Computed values

r²SCAN on HSE06 geometries run on wurtzite GaN, Mn_{Ga}-Vac_{N} complex, charge +3, spin 2, about Cs symmetry, nucleus: Ga with 4 N at 1.94 to 1.97 Å, 3.34 Å from the atom with the most spin finished: quadrupole coupling eQVzz/h of ⁶⁹Ga = -6.66 MHz, net spin on the atom (in its Voronoi cell) = 0.013 electrons
harmonic transition-state theory on optB88-vdW//rev-vdW-DF2 run on CH3OH* → CH2OH* + H* on Ru(0001) with 3.1 Me-amd per nm², 1.59 nm² cell, Me-amd: N,N'-dimethylacetamidinate (remark: the same calculation in rev-vdW-DF2 missed its lab check on clean surfaces' barriers) finished: log10 of the forward rate constant in s⁻¹ (200 °C) = 1.8, log10 of the forward rate constant in s⁻¹ (300 °C) = 3.3, log10 of the forward rate constant in s⁻¹ (400 °C) = 4.3, log10 of the backward rate constant in s⁻¹ (300 °C, per site at unit coverages) = 4.7, log10 of the reaction probability per collision from the gas (300 °C, if the layer doesn't block it) = -9.0
LAK on r²SCAN geometries run on V-doped SiGe (F-43m, 7.3×10²⁰ cm⁻³, 3.12% of Si sites substituted), ordered alloy, periodic array of neutral dopants, at the undoped r2SCAN lattice, no spin-orbit coupling (remark: not checked against measurements) finished: mean energy of the minority-spin V d level in the conduction band (above the valence band edge) = 2.59 eV, bottom of the minority-spin V d level in the conduction band (above the valence band edge) = 1.83 eV, top of the minority-spin V d level in the conduction band (above the valence band edge) = 3.48 eV, filling of the minority-spin V d level in the conduction band = 0.0 %, share on V of the minority-spin V d level in the conduction band = 36 %
r²SCAN+rVV10 run on a Ga dangling bond (backed by three N) near the interface of SiO2 on the polar faces of Al0.25Ga0.75N, 0.6 Å into the Al0.25Ga0.75N from interface 1, the metal face, (0001), of Al0.25Ga0.75N against SiO2, total charge 0, reaction: among the atoms of Ga-Cl + H2O, a step that breaks Al-Cl and forms Al-O (remark: one path at one site in one model; a more direct path may be much lower; may include a change elsewhere in the stack; the reactants have a lower arrangement; not checked against measurements) finished: forward barrier = 0.39 eV
DFT-HSE06 run on baddeleyite-type HfO2, S_{O}-F_{i} complex, in its lowest form at each charge (remark: not checked against measurements) finished: transition level above the valence band top at a hydrostatic volume change of -1.5% (+1/-1) = 2.713 eV, transition level above the valence band top at a hydrostatic volume change of +1.5% (+1/-1) = 2.832 eV, transition level above the valence band top at -2% biaxial strain in the (001) plane (+1/-1) = 2.968 eV, transition level above the valence band top at -1% strain under uniaxial stress along [100] (+1/-1) = 2.760 eV, transition level above the valence band top at +1% strain under uniaxial stress along [100] (+1/-1) = 2.776 eV
DFT-PBEsol run on amorphous InGaZnO4 surface model (OH coverage = 6.9 nm⁻²), band of the skeletal bend at Al bonded to two Cl and two O (mixed with the Al-Cl stretch of Cl bonded to Al and In; Zn-O stretch of O bonded to Al and two Zn; one mode per cell) at the reacting site before the step O-AlCl2* + H2O → O-AlCl(OH)* + HCl (earlier: AlCl3 monomer binds at O-H and loses Cl as HCl), 1.2 nm² cell (remark: not checked against measurements; one small patch, and a learned potential made the glass; less sure, as it couples to atoms that were held; rough, from few k-points) finished: infrared intensity (per cell, summed over both in-plane directions) = 110 km/mol
optB88-vdW on rev-vdW-DF2 geometries run on pristine Ni(111), ordered monolayer of the amine C4H11N (R-NH2 → RNH2*, R = butyl), 5.5 molecules per nm², 2 per cell (remark: not checked against measurements; uncertain by about 0.2 μB) finished: change in the ferromagnetic slab's spin moment on coating = -0.2 μB per molecule
HSE06 on r²SCAN geometries run on a-In-Ga-O (cation ratio In:Ga = 1:5), O atom (bonded to 3 Ga; 2.68 Å from the defect) at interstitial H (charge -1; as H on metal; nearest metals Ga at 1.5 Å, In at 2.2 Å, Ga at 2.7 Å, Ga at 3.1 Å and Ga at 3.2 Å) (remark: such values missed their lab check; a learned potential made the glass; usually not the lowest form at this charge) finished: quadrupole coupling C_Q of ¹⁷O = 5.35 MHz